[r²SCAN] stannite Cu₂CdGeSe₄(100) (space group I4̄2m), 8.6-Å-thick slab: electron affinity (EA) = 4.86 eV
[HSE06@PBE] Ga4Se3S (space group Cm), sheet, 2 layers (remark: doubtful): electron affinity (EA) = 3.41 eV